First-principles data

- Si2N2O glass, reaction Si-O + H2 → Si-H + H-O of one molecule with one Si-O bond, at one 1.64 Å bond picked for a low transition state, with the attacked Si bonded to 1 O and 3 N, and the leaving O to 2 Si at an angle of 115° to the bond: PBE0-D3(BJ) on r2SCAN+rVV10 geometries (remark: a learned potential made the glass) calculated zone-centre energy gap of the cell prior to the molecule's arrival 5.38 eV, calculated E_g (supercell, Γ, pre-reaction complex) 5.41 eV
- a-Si:H with C_H = 10 at.% (simulation cell: H12Si108), reaction Si-Si + NH3 → Si-NH2 + H-Si of one molecule with one Si-Si bond, at one 2.49 Å bond picked for a low transition state, with the attacked Si bonded to 4 Si, and the leaving Si to 4 Si at angles of 82°, 111° and 132° to the bond: PBE0-D3(BJ) on r2SCAN+rVV10 geometries (remark: a learned potential made the glass; the highest of 2 saddles) calculated E_LUMO − E_HOMO at Γ for the TS cell 2.27 eV
- hydrogenated amorphous silicon carbide (SiC:H) with 42% H (modelled as Si40C44H60), reaction Si-Si + NH3 → Si-NH2 + H-Si of one molecule with one Si-Si bond, at one 2.33 Å bond picked as typical, with the attacked Si bonded to 1 H, 1 C and 2 Si, and the leaving Si to 3 C and 1 Si at angles of 99°, 103° and 114° to the bond: PBE0-D3(BJ) on r2SCAN+rVV10 geometries (remark: the glass is a bond-switching model) calculated zone-centre energy gap of the cell prior to the molecule's arrival 4.57 eV, calculated E_g (supercell, Γ, pre-reaction complex) 3.63 eV, calculated E_LUMO − E_HOMO at Γ for the TS cell 3.96 eV, calculated E_g(Γ) of the product cell 4.42 eV
- In2O3 glass, reaction In-O + HF → In-F + H-O of one molecule with one In-O bond, at one 2.24 Å bond picked for a low transition state, with the attacked In bonded to 5 O, and the leaving O to 4 In at angles of 97°, 101° and 135° to the bond: PBE0-D3(BJ) on r2SCAN+rVV10 geometries (remark: a learned potential made the glass; the molecule falls apart with no barrier) calculated E_g(Γ) of the product cell 2.90 eV
- fluorosilicate glass (SiOF) with 7% F (modelled as Si36F8O68), reaction Si-F + HCl → Si-Cl + HF of one molecule with one Si-F bond, at one 1.58 Å bond picked for a low transition state, with the attacked Si bonded to F at 1.58, O at 1.61, O at 1.61 and O at 1.61 Å, and the leaving F to 1 Si: PBE0-D3(BJ) on r2SCAN+rVV10 geometries (remark: the glass is a bond-switching model) calculated zone-centre energy gap of the cell prior to the molecule's arrival 8.45 eV, calculated E_g (supercell, Γ, pre-reaction complex) 8.03 eV, calculated E_LUMO − E_HOMO at Γ for the TS cell 8.24 eV, calculated E_g(Γ) of the product cell 8.35 eV
- SiBCN (amorphous, 8 at% H, model formula Si28B24N54C8H10), reaction Si-N + H2 → Si-H + H-N of one molecule with one Si-N bond, at one 1.74 Å bond picked as typical, with the attacked Si bonded to 4 N, and the leaving N to 1 B and 2 Si at angles of 116° and 121° to the bond: PBE0-D3(BJ) on r2SCAN+rVV10 geometries (remark: the glass is a bond-switching model; this glass's gap and easiest reactions may be those of defects) calculated zone-centre energy gap of the cell prior to the molecule's arrival 4.30 eV, calculated E_g (supercell, Γ, pre-reaction complex) 4.24 eV
- Y2Si2O7 glass, reaction Y-O + H2O → Y-OH + H-O of one molecule with one Y-O bond, at one 2.31 Å bond picked as typical, with the attacked Y bonded to 7 O, and the leaving O to 1 Si and 2 Y at angles of 87° and 127° to the bond: PBE0-D3(BJ) on r2SCAN+rVV10 geometries (remark: a learned potential made the glass; the highest of 2 saddles; the H passes by way of another atom; the attacked bond doesn't fully break) calculated E_LUMO − E_HOMO at Γ for the TS cell 6.42 eV
- amorphous ZrO2, reaction Zr-O + NH3 → Zr-NH2 + H-O of one molecule with one Zr-O bond, at one 2.04 Å bond picked as typical, with the attacked Zr bonded to 6 O, and the leaving O to 3 Zr at angles of 106° and 142° to the bond: PBE0-D3(BJ) on r2SCAN+rVV10 geometries (remark: a learned potential made the glass) calculated zone-centre energy gap of the cell prior to the molecule's arrival 6.01 eV
- borosilicate glass with four B to 15 Si (modelled as Si30B8O72), reaction B-O + NH3 → B-NH2 + H-O of one molecule with one B-O bond, at one 1.36 Å bond picked as typical, with the attacked B bonded to 3 O, and the leaving O to 1 B and 1 Si at an angle of 125° to the bond: PBE0-D3(BJ) on r2SCAN+rVV10 geometries (remark: the glass is a bond-switching model) calculated zone-centre energy gap of the cell prior to the molecule's arrival 8.24 eV, calculated E_g (supercell, Γ, pre-reaction complex) 7.72 eV, calculated E_LUMO − E_HOMO at Γ for the TS cell 7.45 eV, calculated E_g(Γ) of the product cell 6.80 eV
- BPSG dielectric containing three boron and two phosphorus atoms per 14 silicon atoms (represented by Si28B6P4O75), reaction P-O + HF → P-F + H-O of one molecule with one P-O bond, at one 1.56 Å bond picked as typical, with the attacked P bonded to 4 O, and the leaving O to 1 P and 1 Si at an angle of 134° to the bond: PBE0-D3(BJ) on r2SCAN+rVV10 geometries (remark: the glass is a bond-switching model; the highest of 2 saddles; the H passes by way of another atom; a higher saddle may lie on the way) calculated E_LUMO − E_HOMO at Γ for the TS cell 7.88 eV
- low-k organosilicate glass (SiCOH) with a 1:1 CH3:Si ratio (Si22C22O33H66 supercell), reaction Si-O + H2O → Si-OH + H-O of one molecule with one Si-O bond, at one 1.63 Å bond picked as typical, with the attacked Si bonded to 3 O and 1 C, and the leaving O to 2 Si at an angle of 130° to the bond: r2SCAN+rVV10 (remark: the glass is a bond-switching model) calculated zone-centre energy gap of the cell prior to the molecule's arrival 5.91 eV, calculated E_g (supercell, Γ, pre-reaction complex) 5.90 eV, calculated E_LUMO − E_HOMO at Γ for the TS cell 5.69 eV, calculated E_g(Γ) of the product cell 5.89 eV
- Al2O3 glass, reaction Al-O + HF → Al-F + H-O of one molecule with one Al-O bond, at one 1.88 Å bond picked for a low transition state, with the attacked Al bonded to 5 O, and the leaving O to 3 Al at angles of 94° and 131° to the bond: PBE0-D3(BJ) on r2SCAN+rVV10 geometries (remark: a learned potential made the glass) calculated zone-centre energy gap of the cell prior to the molecule's arrival 6.23 eV, calculated E_g (supercell, Γ, pre-reaction complex) 6.20 eV, calculated E_LUMO − E_HOMO at Γ for the TS cell 6.25 eV, calculated E_g(Γ) of the product cell 6.24 eV
- amorphous SiOC (9 at.% C, no H, modeled as Si42C10O64), reaction Si-O + HCl → Si-Cl + H-O of one molecule with one Si-O bond, at one 1.68 Å bond picked for a low product, with the attacked Si bonded to 3 O and 1 C, and the leaving O to 2 Si at an angle of 125° to the bond: PBE0-D3(BJ) on r2SCAN+rVV10 geometries (remark: the glass is a bond-switching model) calculated zone-centre energy gap of the cell prior to the molecule's arrival 7.16 eV, calculated E_g (supercell, Γ, pre-reaction complex) 7.21 eV, calculated E_LUMO − E_HOMO at Γ for the TS cell 6.70 eV, calculated E_g(Γ) of the product cell 7.29 eV
- hydrogenated amorphous silicon carbonitride (SiCN:H) with 39% H (modelled as Si36N22C28H54), reaction Si-C + H2 → Si-H + H-C of one molecule with one Si-C bond, at one 1.92 Å bond picked for a low transition state, with the attacked Si bonded to 2 N and 2 C, and the leaving C to 1 H and 3 Si at angles of 93°, 102° and 146° to the bond: r2SCAN+rVV10 (remark: the glass is a bond-switching model) calculated zone-centre energy gap of the cell prior to the molecule's arrival 3.94 eV, calculated E_g (supercell, Γ, pre-reaction complex) 4.03 eV, calculated E_LUMO − E_HOMO at Γ for the TS cell 3.85 eV, calculated E_g(Γ) of the product cell 3.91 eV
- silicon-rich a-SiN:H ([H] = 13 at.%, cell composition Si52N56H16), reaction Si-Si + H2O → Si-OH + H-Si of one molecule with one Si-Si bond, at one 2.26 Å bond picked for a low transition state, with the attacked Si bonded to 3 N and 1 Si, and the leaving Si to 3 N and 1 Si at angles of 96°, 109° and 122° to the bond: PBE0-D3(BJ) on r2SCAN+rVV10 geometries (remark: the glass is a bond-switching model) calculated zone-centre energy gap of the cell prior to the molecule's arrival 3.99 eV, calculated E_g (supercell, Γ, pre-reaction complex) 3.97 eV, calculated E_g(Γ) of the product cell 3.98 eV
- methylated silica glass (SiCOH) with three Si atoms per methyl group (simulation cell Si30C10O55H30), reaction Si-CH3 + H2 → Si-H + CH4 of one molecule with one Si-CH3 bond, at one 1.84 Å bond picked as typical, with the attacked Si bonded to 3 O and 1 C, and the leaving C to 3 H and 1 Si at angles of 111°, 111° and 111° to the bond: PBE0-D3(BJ) on r2SCAN+rVV10 geometries (remark: the glass is a bond-switching model) calculated zone-centre energy gap of the cell prior to the molecule's arrival 8.08 eV, calculated E_g (supercell, Γ, pre-reaction complex) 8.13 eV, calculated E_LUMO − E_HOMO at Γ for the TS cell 6.38 eV, calculated E_g(Γ) of the product cell 8.12 eV
- HfO2 glass, reaction Hf-O + CH3OH → Hf-OCH3 + H-O of one molecule with one Hf-O bond, at one 1.92 Å bond picked for a low transition state, with the attacked Hf bonded to 7 O, and the leaving O to 2 Hf at an angle of 113° to the bond: r2SCAN+rVV10 (remark: a learned potential made the glass; the molecule falls apart with no barrier; the attacked bond doesn't fully break) calculated E_g(Γ) of the product cell 4.52 eV
- Ta3N5 glass, reaction Ta-N + H2O → Ta-OH + H-N of one molecule with one Ta-N bond, at one 1.91 Å bond picked as typical, with the attacked Ta bonded to 4 N, and the leaving N to 3 Ta at angles of 109° and 133° to the bond: PBE0-D3(BJ) on r2SCAN+rVV10 geometries (remark: a learned potential made the glass; the molecule splits at another bond first; the attacked bond doesn't fully break) calculated E_g(Γ) of the product cell 2.98 eV
- HfSiO4 glass, reaction Hf-O + NH3 → Hf-NH2 + H-O of one molecule with one Hf-O bond, at one 2.16 Å bond picked as typical, with the attacked Hf bonded to 7 O, and the leaving O to 3 Hf at angles of 90° and 147° to the bond: r2SCAN+rVV10 (remark: a learned potential made the glass; the attacked bond doesn't fully break) calculated E_LUMO − E_HOMO at Γ for the TS cell 4.19 eV, calculated E_g(Γ) of the product cell 4.85 eV
- SiO2 glass, reaction Si-O + CH3OH → Si-OCH3 + H-O of one molecule with one Si-O bond, at one 1.63 Å bond picked as typical, with the attacked Si bonded to 4 O, and the leaving O to 2 Si at an angle of 126° to the bond: r2SCAN+rVV10 (remark: a learned potential made the glass; the highest of 2 saddles) calculated E_LUMO − E_HOMO at Γ for the TS cell 5.41 eV
- amorphous SiOCN with 11% H (modelled as Si40O40N18C10H14), reaction Si-O + H2 → Si-H + H-O of one molecule with one Si-O bond, at one 1.62 Å bond picked as typical, with the attacked Si bonded to 3 O and 1 N, and the leaving O to 2 Si at an angle of 120° to the bond: PBE0-D3(BJ) on r2SCAN+rVV10 geometries (remark: the glass is a bond-switching model) calculated zone-centre energy gap of the cell prior to the molecule's arrival 6.67 eV, calculated E_g (supercell, Γ, pre-reaction complex) 6.72 eV
- SiN:H (amorphous, H content 20 at.%, model Si44N62H26), reaction Si-N + NH3 → Si-NH2 + H-N of one molecule with one Si-N bond, at one 1.75 Å bond picked as typical, with the attacked Si bonded to 4 N, and the leaving N to 3 Si at angles of 116° and 125° to the bond: PBE0-D3(BJ) on r2SCAN+rVV10 geometries (remark: the glass is a bond-switching model; the attacked bond doesn't fully break) calculated E_LUMO − E_HOMO at Γ for the TS cell 6.04 eV, calculated E_g(Γ) of the product cell 5.88 eV
- InGaZnO4 glass, reaction Ga-O + H2 → Ga-H + H-O of one molecule with one Ga-O bond, at one 2.01 Å bond picked as typical, with the attacked Ga bonded to 5 O, and the leaving O to 2 Ga and 2 Zn at angles of 89°, 106° and 126° to the bond: PBE0-D3(BJ) on r2SCAN+rVV10 geometries (remark: a learned potential made the glass) calculated zone-centre energy gap of the cell prior to the molecule's arrival 3.42 eV, calculated E_g (supercell, Γ, pre-reaction complex) 3.46 eV
- amorphous AlN, reaction Al-N + HBr → Al-Br + H-N of one molecule with one Al-N bond, at one 2.06 Å bond picked as typical, with the attacked Al bonded to 4 N, and the leaving N to 5 Al at angles of 90°, 96°, 110° and 154° to the bond: r2SCAN+rVV10 (remark: a learned potential made the glass) calculated zone-centre energy gap of the cell prior to the molecule's arrival 2.61 eV